Computed values

ZrCp(NMe2)3 adsorbed on bare α-Al2O3(0001), associative (non-dissociative) adsorption at 0.73 nm⁻²; RPBE-D3//r2SCAN+rVV10 (remark: not checked against measurements; partly dissociated, with a bond stretched by over 18%; at best metastable, as a reacted form is lower in r2SCAN+rVV10); binding energy to the surface (negative if bound): -3.90 eV
CH3Br adsorbed on Si-terminated Mo3Si(110); r2SCAN+rVV10//rev-vdW-DF2 (remark: the same calculation in rev-vdW-DF2 missed its lab check); ΔE_ads (negative for stable adsorption): -0.64 eV; E_form (ref. CH4(g), HBr(g), H2(g)): 0.20 eV
H adatom on clean Cu(100), 0.99/nm² coverage; RPA@PBEsol//r2SCAN+rVV10; binding energy to the surface (negative if bound): -2.44 eV
C2H2 on the mixed aluminum/scandium-terminated Al3Sc (111) surface; RPBE//rev-vdW-DF2 (remark: the same calculation in rev-vdW-DF2 missed its lab check); ΔE_ads (negative for stable adsorption): -1.71 eV; E_form using CH4 gas and H2 gas as references: 2.83 eV
tBuCOOH adsorbed on bare θ-TaN(0001), ending in Ta, coverage 1.12 per nm², intact; r2SCAN+rVV10 (remark: this method missed its lab check; the surface is metastable, as it has a lower form; at best metastable, as a reacted form is lower in r2SCAN+rVV10); binding energy to the surface (negative if bound): -3.06 eV
atomic O adsorbed on α-cristobalite SiO2(101) with 4.9 F per nm², coverage 0.61 per nm²; r2SCAN+rVV10 (remark: not checked against measurements; a bond of the surface opens); binding energy to the surface (negative if bound): -1.08 eV; E(adsorbate/surface) − E(surface) − ½E(O2): 1.76 eV
MeNH2 adsorbed on amorphous HfO2 with 6.7 OH per nm², associative (non-dissociative) adsorption at 0.84 nm⁻²; RPBE-D3//r2SCAN+rVV10 (remark: not checked against measurements; one small patch, and a learned potential made the glass); binding energy to the surface (negative if bound): -1.11 eV
CoCp(CO)2 adsorbed on hydroxylated bixbyite Y2O3(111), with 3.1 bridging OH per nm², coverage 0.52 per nm², intact; HSE06-D3//r2SCAN+rVV10 (remark: not checked against measurements; a bond of the surface opens); binding energy to the surface (negative if bound): -1.88 eV
RuCp2 adsorbed on Si(100)-(2×1), with one NH2 and one H on each dimer, and every NH2 on the same side of the row, associative (non-dissociative) adsorption at 0.85 nm⁻²; rev-vdW-DF2//r2SCAN+rVV10 (remark: not checked against measurements); binding energy to the surface (negative if bound): -0.59 eV
SiH3N(CH3)2 adsorbed on Si-terminated C49-TiSi2(021) (axes a < c < b); r2SCAN+rVV10//rev-vdW-DF2 (remark: the same calculation in rev-vdW-DF2 missed its lab check; the surface itself rearranges); ΔE_ads (negative for stable adsorption): -1.37 eV; E_f (vs. CH4(g), NH3(g), SiH4(g), H2(g)): 0.49 eV
HfCl4 adsorbed on hydroxylated MgO(111), with 13.1 bridging OH per nm², associative (non-dissociative) adsorption at 1.09 nm⁻²; rev-vdW-DF2//r2SCAN+rVV10 (remark: not checked against measurements); binding energy to the surface (negative if bound): -2.24 eV
acetylacetone (enol) adsorbed on bare Mo(110), coverage 0.89 per nm², intact; rev-vdW-DF2 (remark: the same calculation in r2SCAN+rVV10 missed its lab check); binding energy to the surface (negative if bound): -2.56 eV
atomic H adsorbed on Ge(110), with one H on each top Ge atom, 0.74/nm² coverage; rev-vdW-DF2//r2SCAN+rVV10 (remark: not checked against measurements; at best metastable, as a reacted form is lower in r2SCAN+rVV10; a bond of the surface opens); binding energy to the surface (negative if bound): -1.18 eV; E(adsorbate/surface) − E(surface) − ½E(H2): 1.25 eV
CH3NCH2 on the mixed aluminum/iridium-terminated IrAl (110) surface; rev-vdW-DF2 (remark: this method missed its lab check); ΔE_ads (negative for stable adsorption): -1.66 eV; E_form (ref. CH4(g), NH3(g), H2(g)): 1.44 eV
GaEt3 adsorbed on bare TiN(100), associative (non-dissociative) adsorption at 0.86 nm⁻²; r2SCAN+rVV10 (remark: this method missed its lab check); binding energy to the surface (negative if bound): -1.73 eV
NH2 adsorbed on Ir(111), with a quarter layer of O in fcc hollows (2×2), coverage 0.98 per nm², intact; RPBE (remark: not checked against measurements); binding energy to the surface (negative if bound): -2.11 eV
additional CH3 on Ru(0001) already covered with 6.9 CH3/nm², 1.02 nm² surface supercell; r2SCAN+rVV10//rev-vdW-DF2 (remark: the same calculation in rev-vdW-DF2 missed its lab check on clean surfaces); ΔE_ads (negative for stable adsorption): -1.88 eV; weakening of adsorption relative to the clean surface (positive if weaker): 0.58 eV
SiMe3Cl adsorbed on 4H-SiC(0001), with one H on each top Si atom, associative (non-dissociative) adsorption at 1.02 nm⁻²; r2SCAN+rVV10 (remark: not checked against measurements); binding energy to the surface (negative if bound): -0.28 eV
AsH3 adsorbed on β-Si3N4(0001) with 6.0 OH and 6.0 NH per nm², coverage 0.67 per nm², intact; r2SCAN+rVV10 (remark: not checked against measurements; the surface is metastable, as it has a lower form); binding energy to the surface (negative if bound): -0.30 eV
NH3 adsorbed on GaN(0001), F-terminated at θ = 3/4 with respect to top Ga, associative (non-dissociative) adsorption at 0.95 nm⁻²; ωB97M-V//r2SCAN+rVV10 (remark: not checked against measurements; the slab has an unscreened polarization field; a bond of the surface opens); binding energy to the surface (negative if bound): -2.50 eV
RuO4 on OH-terminated hexagonal La2O3(0001) with 10.0 OH per square nanometre, associative (non-dissociative) adsorption at 0.83 nm⁻²; ωB97M-V//r2SCAN+rVV10 (remark: not checked against measurements; its spin isn't that in which it was relaxed; one of several forms of this termination; the surface is metastable, as it has a lower form); binding energy to the surface (negative if bound): -1.57 eV
SiHCl3 adsorbed on the Si-terminated NbSi2(10-12) surface; rev-vdW-DF2 (remark: this method missed its lab check; some starts fell apart, so it may be short-lived); ΔE_ads (negative for stable adsorption): -0.40 eV; E_form (ref. HCl(g), SiH4(g), H2(g)): -2.82 eV
SiH3Cl adsorbed on a free monolayer of MoS2, coverage 0.72 per nm², intact; RPBE-D3//r2SCAN+rVV10 (remark: not checked against measurements); binding energy to the surface (negative if bound): -0.30 eV
Al(C2H5)2F adsorbed on the Al-terminated RuAl(100) surface; rev-vdW-DF2 (remark: this method missed its lab check); ΔE_ads (negative for stable adsorption): -2.08 eV; formation energy (reference phases: Al(s), CH4(g), HF(g), H2(g)): -0.57 eV
CoCp(CO)2 adsorbed on fluorinated wurtzite ZnO(10-10), with 11.9 F per nm², coverage 0.75 per nm², intact; HSE06-D3//r2SCAN+rVV10 (remark: not checked against measurements; the surface is metastable, as it has a lower form; a bond of the surface opens); binding energy to the surface (negative if bound): -1.15 eV
CH3(ads) on Rh(111); optB88-vdW//rev-vdW-DF2 (remark: the same calculation in rev-vdW-DF2 missed its lab check); ΔE_ads (negative for stable adsorption): -1.99 eV; E_form using CH4 gas and H2 gas as references: 0.42 eV
adsorption system of Br2 on hydroxylated TiO2(001) (anatase), 4.7 terminal OH nm^-2, associative (non-dissociative) adsorption at 0.78 nm⁻²; ωB97M-V//r2SCAN+rVV10 (remark: not checked against measurements; the real surface's reconstruction is left out); binding energy to the surface (negative if bound): -0.28 eV
NH3 on bare tetragonal rutile SnO2(110), associative (non-dissociative) adsorption at 0.78 nm⁻²; HSE06-D3//r2SCAN+rVV10 (remark: depends on the slab's thickness); binding energy to the surface (negative if bound): -1.96 eV
Ni(Me-amd)2 adsorbed on Si-terminated NiSi2(111), Me-amd: N,N'-dimethylacetamidinate; r2SCAN+rVV10//rev-vdW-DF2 (remark: the same calculation in rev-vdW-DF2 missed its lab check); ΔE_ads (negative for stable adsorption): -4.29 eV; formation energy (reference phases: Ni(s), CH4(g), NH3(g), H2(g)): 7.41 eV
cyclo-CH(SiCl3)CHCHCHCH adsorption structure on CoSi2(110) with Co/Si surface termination; r2SCAN+rVV10//rev-vdW-DF2 (remark: the same calculation in rev-vdW-DF2 missed its lab check); ΔE_ads (negative for stable adsorption): -1.81 eV; E_f (vs. HCl(g), SiH4(g), CH4(g), H2(g)): 2.27 eV
Ru(EtCp)2 adsorbed on bare AlN(10-10), associative (non-dissociative) adsorption at 0.59 nm⁻²; rev-vdW-DF2//r2SCAN+rVV10 (remark: not checked against measurements; partly dissociated, with a bond stretched by over 18%); binding energy to the surface (negative if bound): -1.47 eV
AlCl3 adsorbed on bare InAs(110), coverage 0.64 per nm², intact; r2SCAN+rVV10 (remark: this method missed its lab check; counts from the monomer, though the vapour can be largely dimers); binding energy to the surface (negative if bound): -2.13 eV